{"formula": "Ca2CuIrO6", "sg": "P-1", "xc": "r²SCAN", "ρ [g cm⁻³]": 6.15, "energy relative to competing phases [meV atom⁻¹]": 56, "cohesive energy [eV/atom]": 5.02}
{"formula": "zinc-blende CdTe", "sg": "F-43m", "measured": "shear modulus 14 GPa (polycrystal, 298 K), Young's modulus 36.52 GPa (cubic)", "xc": "r²SCAN", "modulus of rigidity (G) [GPa]": 14, "elastic modulus (E) [GPa]": 38}
{"formula": "Th2Ru2Sn", "sg": "Cmmm", "case": "NM calculation", "xc": "r²SCAN", "calculated energy band gap [eV]": 0.00}
{"formula": "Tm3Co4Ni3B2", "sg": "C2/m", "xc": "PBE", "modulus of rigidity (G) [GPa]": 76, "elastic modulus (E) [GPa]": 196}
{"formula": "NiGaF6", "sg": "P-1", "xc": "r2SCANh", "net magnetization [μB per atom]": 0.12}
{"formula": "Fe3Nb3SbTe3", "sg": "R3m", "xc": "r2SCAN+rVV10", "ρ [g cm⁻³]": 7.89, "energy relative to competing phases [meV atom⁻¹]": 119, "cohesive energy [eV/atom]": 4.78}
{"formula": "InC3Te", "sg": "P-6m2", "xc": "r2SCAN+rVV10", "formation energy [eV/atom]": -0.16}
{"formula": "Re2MnB3", "sg": "Cmcm", "xc": "PBE", "calculated energy band gap [eV]": 0.00}